Simulation summary

## orthorhombic LiInS₂ (100) surface, 6.9 Å film
HISS results
E_vac − E_CBM: 3.69 eV

## CsKS (100) surface in P4/nmm, 10.1 Å film
HSE results
E_vac − E_CBM: 0.94 eV

## NaBaAgSnSe₄ (100) surface in I4̄, 14.8 Å film
optB88-vdW results
E_vac − E_CBM: 4.51 eV

## Mo₂SSe₂Te in Cm, sheet, 4 layers
HSE06+D3 results
remark: doubtful
E_vac − E_CBM: 3.92 eV

## CaYAgS₃ (100) surface in P2₁/m, 21.9 Å film
r²SCAN results
E_vac − E_CBM: 4.49 eV

## Y₂GeCl₂ in R3̄m, sheet, 2 layers
HSE12s results
E_vac − E_CBM: 3.98 eV

## AuSbTe (110) surface in C2/c, 8.4 Å film
GGA-PBEsol results
E_vac − E_CBM: 4.29 eV

## CsTiSeS₂ (110) surface in P1̄, 10.3 Å film
r²SCAN results
E_vac − E_CBM: 3.66 eV

## Ca₂PbBr₆, neutral V_Br center (next to 1 Ca and 2 Pb) in a sheet, 27-atom cell
r²SCAN+rVV10 results
remark: doubtful
E_vac − E_CBM: 4.28 eV

## AgP₂VS₆ in P2/c, sheet, 1 layer
optB88-vdW results
remark: not the ground state
E_vac − E_CBM: 5.59 eV

## ZrHgS2 in R-3m, (11-20) surface, 5.4 Å film
SG4 results
E_vac − E_CBM: 4.50 eV

## Pb₂CdSTe₂ (112̄0) surface in P3̄m1, 13.0 Å film
MS1 results
remark: doubtful: the cells may differ in a second way, such as a distortion that only some of them made, so their differences needn't come from the stated change
E_vac − E_CBM: 3.88 eV

## LiCaAs in Pnma, (001) surface, 15.7 Å film
MS0 results
E_vac − E_CBM: 1.58 eV

## PdPS in Pbcn, sheet, 2 layers
HSE06+D3 results
E_vac − E_CBM: 4.23 eV

## ThOHCl in R3̄m, sheet, 2 layers
r²SCAN results
E_vac − E_CBM: 3.81 eV

## FrNa₂SbS₄ (100) surface in I4̄2m, 3.7 Å film
r²SCAN results
E_vac − E_CBM: 3.14 eV

## CaBiO3 in P21/c, (010) surface, 12.0 Å film
GGA-PBEsol results
E_vac − E_CBM: 3.74 eV

## Mg₂HgZnSe₄ (100) surface in I4̄2m, 14.8 Å film
N12 results
E_vac − E_CBM: 4.00 eV

## CdZn2Se2Te in P3m1, (11-20) surface, 8.4 Å film
GGA-PBEsol results
E_vac − E_CBM: 3.93 eV

## BaCu₂Se₂ (112̄0) surface in P3̄m1, 8.3 Å film
MS-B86bl results
E_vac − E_CBM: 2.07 eV

## KAs2 in C2/m, (110) surface, 13.7 Å film
GGA-PBEsol results
E_vac − E_CBM: 3.40 eV

## LuH2O2Cl in P21/m, (010) surface, 5.2 Å film
SCAN+rVV10 results
E_vac − E_CBM: 2.87 eV

## Al2NP in Pmc21, (110) surface, 6.0 Å film
r²SCAN results
E_vac − E_CBM: 3.18 eV

## HoVO₄ (001) surface in I4₁/a, 5.5 Å film
GGA-PBEsol results
E_vac − E_CBM: 5.96 eV